Calculated properties

The (110) surface of YScCu2 (P4/mmm) (7.0 Å film) was studied in DFT-LDA (remark: doubtful: it includes the strain energy of another functional's geometry), where its surface energy σ equals 1.59 J m-2.
A (110)-oriented surface of Ti2RuNi2Al5 (P4/mmm) (film thickness 6.2 Å) was studied in SevenNet-0 (machine-learned potential), where its surface energy σ equals 1.67 J m-2.
Within rVV10, the (111) surface of Cs2WBr6 (Fm-3m) (12.2 Å film) (remark: doubtful: it includes the strain energy of another functional's geometry) is found to have a surface energy σ of 0.20 J m-2.
A (101)-oriented surface of MoCuAl4 (P4/mmm) (film thickness 13.5 Å) was studied in HSE06 hybrid DFT (remark: doubtful: it includes the strain energy of another functional's geometry), where its surface energy σ equals 0.81 J m-2.
Within HSE06 hybrid DFT, a (010)-oriented surface of Ti2ZnGe3 (Amm2) (film thickness 7.3 Å) (remark: doubtful: it includes the strain energy of another functional's geometry) is found to have a surface energy σ of 1.96 J m-2.
Within PBEsol+SOC, the (11-20) surface of NdTlSe2 (R-3m) (4.2 Å film) (remark: not the ground state) is found to have a surface energy σ of 0.49 J m-2.
Within r²SCAN+SOC, a (010)-oriented surface of PdGaF6 (P-1) (film thickness 11.2 Å) (remark: doubtful: it includes the strain energy of another functional's geometry) is found to have a surface energy σ of 0.43 J m-2.
Within DFT (PBEsol), a (010)-oriented surface of K2HgTe2 (C2/m) (film thickness 3.5 Å) is found to have a surface energy σ of 0.14 J m-2.
Within HSE06 hybrid DFT, a (010)-oriented surface of Pb2SnS3 (Pmmn) (film thickness 18.6 Å) is found to have a surface energy σ of 0.24 J m-2.
Within r2SCAN meta-GGA, a (10-10)-oriented surface of Fe2Ge (P-62m) (film thickness 5.7 Å) is found to have a surface energy σ of 1.60 J m-2.
A (110)-oriented surface of NbV5W4 (P4/mmm) (film thickness 4.3 Å) was studied in r2SCAN meta-GGA, where its surface energy σ equals 3.01 J m-2.
The (100) surface of Hf8Sn (I4/mmm) (9.5 Å film) was studied in HISS (remark: doubtful: it includes the strain energy of another functional's geometry), where its surface energy σ equals 2.26 J m-2.
Within DFT (PBEsol), the (001) surface of GdTiO3 (Pnma) (8.0 Å film) is found to have a surface energy σ of 1.38 J m-2.
Within SCAN+rVV10, a (101)-oriented surface of silver tantalate (P4/mbm) (film thickness 9.6 Å) (remark: doubtful: it includes the strain energy of another functional's geometry) is found to have a surface energy σ of 1.12 J m-2.
A (11-20)-oriented surface of CrMo2CN2 (P-6m2) (film thickness 7.0 Å) was studied in r²SCAN+rVV10, where its surface energy σ equals 3.08 J m-2.
A (10-10)-oriented surface of 2H delafossite copper(I) aluminate (film thickness 4.9 Å) was studied in r²SCAN+D3(BJ), where its surface energy σ equals 1.33 J m-2.
Within PET-OMat-S (machine-learned potential), a (010)-oriented surface of Ti2AgAl3 (Cmmm) (film thickness 6.2 Å) is found to have a surface energy σ of 1.73 J m-2.
The (10-10) surface of CaCu2Si (P63/mmc) (7.0 Å film) was studied in r²SCAN+rVV10, where its surface energy σ equals 1.61 J m-2.
A (010)-oriented surface of Cs2SnHg2Te4 (C2/m) (film thickness 9.4 Å) was studied in r2SCAN meta-GGA, where its surface energy σ equals 0.18 J m-2.
The (11-20) surface of CsCrSe2 (R-3m) (7.7 Å film) was studied in r2SCAN meta-GGA, where its surface energy σ equals 0.37 J m-2.
Within r2SCAN meta-GGA, a (100)-oriented surface of YCoSi (P4/nmm) (film thickness 9.8 Å) is found to have a surface energy σ of 1.68 J m-2.
Within r²SCAN+SOC, a (110)-oriented surface of BaCu4P2 (C2/m) (film thickness 11.4 Å) is found to have a surface energy σ of 0.91 J m-2.
Within PET-OMat-S (machine-learned potential), a (100)-oriented surface of W2NiP3 (C2/m) (film thickness 12.1 Å) is found to have a surface energy σ of 1.70 J m-2.
The (10-11) surface of La2Pd6In (P-3m1) (3.9 Å film) was studied in PET-MAD-S 1.6 (machine-learned potential), where its surface energy σ equals 1.16 J m-2.
Within HSE06 hybrid DFT, a (110)-oriented surface of rock salt strontium monosulfide (film thickness 10.6 Å) is found to have a surface energy σ of 0.88 J m-2.
Within DFT-LDA, a (001)-oriented surface of Ca3Ir2Zn3 (Cmcm) (film thickness 7.4 Å) (remark: doubtful: it includes the strain energy of another functional's geometry) is found to have a surface energy σ of 1.31 J m-2.
Within DFT (PBEsol), a (110)-oriented surface of Ta5RhPt4 (P4/mmm) (film thickness 7.9 Å) is found to have a surface energy σ of 2.90 J m-2.
A (100)-oriented surface of BaAg2Zn2 (I4/mmm) (film thickness 9.4 Å) was studied in r²SCAN+SOC, where its surface energy σ equals 0.70 J m-2.
A (110)-oriented surface of Al2PAs (I-42d) (film thickness 5.9 Å) was studied in r²SCAN+D3(BJ)-ATM (remark: doubtful: it includes the strain energy of another functional's geometry), where its surface energy σ equals 1.11 J m-2.
Within r²SCAN+SOC, a (101)-oriented surface of Au2Sn (I4/mmm) (film thickness 13.6 Å) (remark: doubtful: it includes the strain energy of another functional's geometry) is found to have a surface energy σ of 0.58 J m-2.
A (10-10)-oriented surface of VCo3Ni3 (P63/m) (film thickness 11.4 Å) was studied in DFT (PBEsol), where its surface energy σ equals 3.13 J m-2.
Within r²SCAN+D3(BJ), a (11-20)-oriented surface of Cd3Zn2S2Se3 (R3m) (film thickness 4.1 Å) (remark: doubtful: it includes the strain energy of another functional's geometry) is found to have a surface energy σ of 0.41 J m-2.